DFT results

Crystal & Space group & Case & Theory & Density of states within about 0.4 eV of the Fermi energy [states/eV per atom] \\
\hline
A15 V3Sn & Pm-3n & Ti substituting for Sn, 12.5% Ti & HISS & 0.723 \\
tetragonal LaCu$_{4}$AsP$_{2}$ & P4/nmm, no. 129 & - & vdW-DF2 & 0.186 \\